Simulation summary

ZrAgF6 (space group Fm-3m) | PET-MAD-S 1.6 (machine-learned potential) | cell volume per atom 18.6 Å³/atom
Ge3C (space group Imm2) | DFT (r2SCAN) | density of states within about 0.2 eV of the Fermi energy 0.061 states/eV per atom